DFT results

formula; space group; system; theory; result
ZrTeS₄; -; neutral tellurium antisite on the zirconium site in a sheet, 36-site supercell; r2SCAN; electron affinity (EA) 4.79 eV
TiSnS₄ (titanium tin sulfide); P3̄m1; -; r²SCAN+D3(BJ); "lattice constant a 3.544 Å; c-axis length 23.32 Å"
MgTl₂SiTe₂Se₂; C2; -; HSE06; "Hill-averaged shear modulus G_H 10.01 GPa; modulus of elasticity (Hill average) 24.84 GPa; ΔH_mix relative to MgTl₂SiTe₄ (I4̄2m) and MgTl₂SiSe₄ (I4̄2m) 3.976 meV atom⁻¹; Poisson's ratio from the Hill-averaged bulk and shear moduli 0.240; v_L (polycrystal) 2.217 km/s; shear sound speed (polycrystalline) 1.296 km/s"
MgPb₃S₂Se₂; R3̄m; (101̄0) slab, 4.7 Å thick film; AM05; theoretical lowest direct bandgap 1.658 eV
Sc8Sn2Se3S3; C2/m; -; PET-MAD-S 1.6 (machine-learned potential); volume per atom 20.7 Å³ per atom
Fe₆Co₂N (iron cobalt nitride); -; slab cut parallel to the (101) plane, thickness: approx. 8 Å, indexing: ordered cell, substitution: Mn for outermost Co; PBEsol+DMFT; "long-time d-shell moment in the paramagnet (maximum over sites) 3.841 Bohr magnetons; largest unscreened (instantaneous) d-shell local moment 3.942 Bohr magnetons"
α-phosphorus(V) nitride; C2/c; nitrogen-site carbon (site 2 of 3), substituted fraction x = 1/20; r²SCAN+D3(BJ)-ATM; "net spin magnetic moment per cell 1 Bohr magnetons; maximum site-projected spin moment 0.402 Bohr magnetons"
silicon(IV) selenide (SiSe₂); P2₁/c; silicon-site chromium (site 1 of 2), substituted fraction x = 1/8; r²SCAN+D3(BJ); "net spin magnetic moment per cell 2 Bohr magnetons; maximum site-projected spin moment 2.292 Bohr magnetons"